Calculated properties

Task: estimate the GGA-PBEsol result for the Mg-Fe-Ga compound Mg$_{2}$Fe$_{3}$Ga (R$\bar{3}$m).
Answer: density of states within about 0.2 eV of the Fermi energy 0.900 states/eV per atom, degree of spin polarisation around E$_{F}$ -42.47 %, Voigt–Reuss–Hill shear modulus 61.79 GPa, Hill Young's modulus E$_{H}$ 155.9 GPa, elastic stiffness constant C$_{11}$ 187.9 GPa and elastic stiffness constant C$_{12}$ 73.82 GPa

Task: estimate the MS2 result for Pb$_{3}$CGe$_{2}$ (Imm2) (P = 6 GPa).
Answer: density of states within about 0.2 eV of the Fermi energy 0.143 states/eV per atom

Task: estimate the r²SCAN result for IrNiAg3Ru2 (Cm).
Answer: density of states within about 0.2 eV of the Fermi energy 0.783 states/eV per atom, degree of spin polarisation around E$_{F}$ -12.54 % and maximum atom-resolved spin moment 1.742 Bohr magnetons

Task: estimate the GGA-PBEsol result for the Au-Al compound Au$_{2}$Al (P6$_{3}$/mmc).
Answer: density of states within about 0.2 eV of the Fermi energy 0.227 states/eV per atom

Q: What does GGA-PBEsol give for Zr4Ru2NiGa (R-3m) (+1.6% uniaxial strain along [0001])?
A: The density of states within about 0.2 eV of the Fermi energy is 0.783 states/eV per atom, the strain energy is 1.289 meV per atom and the uniaxial stress (+ tensile, − compressive) is 1.539 GPa.

Q: What does AM05 give for ordered Y$_{2}$Si$_{2.5}$Ge$_{0.5}$ (C2/m) (uniaxial strain ε = +1% along [001])?
A: The density of states within about 0.2 eV of the Fermi energy is 0.291 states/eV per atom.

Task: estimate the PBEsol+SOC result for the Y-Ir-Co compound Y$_{2}$Ir$_{2}$Co (Immm) (P = 15 GPa).
Answer: density of states within about 0.2 eV of the Fermi energy 0.951 states/eV per atom, maximum atom-resolved spin moment 0.848 Bohr magnetons and maximum absolute local orbital moment 0.097 Bohr magnetons

Q: What does r²SCAN give for TiSTe (P2/m)?
A: The density of states within about 0.2 eV of the Fermi energy is 0.277 states/eV per atom.

Q: What does DFT-LDA give for AlIn3N3As (Pm)?
A: The density of states within about 0.2 eV of the Fermi energy is 0.097 states/eV per atom.

Q: What does optB88-vdW give for the Pt-Cu compound Pt$_{7}$Cu (Fm$\bar{3}$m) ((001) biaxial strain, ε = +3%)?
A: The density of states within about 0.2 eV of the Fermi energy is 1.334 states/eV per atom.

Task: estimate the MS1 result for the Hf-Ag-Cu-Al compound HfAgCuAl (F$\bar{4}$3m).
Answer: density of states within about 0.2 eV of the Fermi energy 0.310 states/eV per atom and average Fermi velocity 7.661 10⁵ m/s

Task: estimate the GGA-PBEsol result for the tantalum molybdenum nitride TaMoN (P4/nmm).
Answer: density of states within about 0.2 eV of the Fermi energy 0.264 states/eV per atom, Voigt–Reuss–Hill shear modulus 184.2 GPa, Hill Young's modulus E$_{H}$ 465.6 GPa, elastic stiffness constant C$_{11}$ 592.5 GPa, elastic stiffness constant C$_{12}$ 237.4 GPa and elastic stiffness constant C$_{13}$ 184.7 GPa

Task: estimate the GGA-PBEsol result for Ti2RuNi2Ga5 (P4/mmm).
Answer: density of states within about 0.2 eV of the Fermi energy 0.543 states/eV per atom, Voigt–Reuss–Hill shear modulus 69.34 GPa, Hill Young's modulus E$_{H}$ 180.7 GPa, elastic stiffness constant C$_{11}$ 216.2 GPa, elastic stiffness constant C$_{12}$ 112.2 GPa and elastic stiffness constant C$_{13}$ 128.6 GPa

Task: estimate the GGA-PBEsol result for AgFe2SbTe4 (I-42m) (remark: not the ground state).
Answer: density of states within about 0.2 eV of the Fermi energy 1.027 states/eV per atom, degree of spin polarisation around E$_{F}$ -59.52 %, Voigt–Reuss–Hill shear modulus 9.74 GPa, Hill Young's modulus E$_{H}$ 27.04 GPa, elastic stiffness constant C$_{11}$ 50.48 GPa and elastic stiffness constant C$_{12}$ 35.47 GPa

Q: What does DFT-LDA give for Ti$_{2}$InN MAX phase ((0001) biaxial strain, ε = +1.5%)?
A: The density of states within about 0.2 eV of the Fermi energy is 0.626 states/eV per atom.

Q: What does SCAN give for the strontium zinc silicide Sr$_{3}$Zn$_{4}$Si$_{2}$ (C2/m) (P = 6 GPa)?
A: The density of states within about 0.2 eV of the Fermi energy is 0.378 states/eV per atom.

Q: What does HSE12s give for the hafnium niobium tungsten carbide HfNb$_{2}$WC$_{4}$ (R3m)?
A: The density of states within about 0.2 eV of the Fermi energy is 0.254 states/eV per atom.

Task: estimate the r2SCAN+D3(BJ) result for rhombohedral phosphorus ((0001) biaxial strain, ε = -2%).
Answer: density of states within about 0.2 eV of the Fermi energy 0.175 states/eV per atom, average Fermi velocity 7.081 10⁵ m/s, strain energy 9.636 meV per atom and mean biaxial stress (tension positive) -4.998 GPa

Task: estimate the PBEsol+SOC result for the tungsten ruthenium boride W$_{2}$RuB$_{2}$ (P4/mbm).
Answer: density of states within about 0.2 eV of the Fermi energy 0.628 states/eV per atom

Q: What does r²SCAN give for the lead bismuth oxide Pb$_{5}$Bi$_{2}$O$_{2}$ (P4/mmm)?
A: The density of states within about 0.2 eV of the Fermi energy is 0.054 states/eV per atom.

Task: estimate the r²SCAN result for the calcium lanthanum telluride CaLa$_{3}$Te$_{4}$ (Cmmm) (lattice fixed to that of SrLa$_{3}$Te$_{4}$).
Answer: density of states within about 0.2 eV of the Fermi energy 0.598 states/eV per atom

Q: What does rVV10 give for gamma-lanthanum (P = 2 GPa)?
A: The density of states within about 0.2 eV of the Fermi energy is 2.813 states/eV per atom and the average Fermi velocity is 3.051 10⁵ m/s.

Q: What does mBEEF give for the niobium selenide Nb$_{5}$Se$_{4}$ (I4/m)?
A: The density of states within about 0.2 eV of the Fermi energy is 0.514 states/eV per atom.

Q: What does GGA-PBEsol give for VW8 (I4/mmm) (+5.4% shear strain between [100] and [001])?
A: The density of states within about 0.2 eV of the Fermi energy is 0.409 states/eV per atom, the strain energy is 19.62 meV per atom and the τ is 7.593 GPa.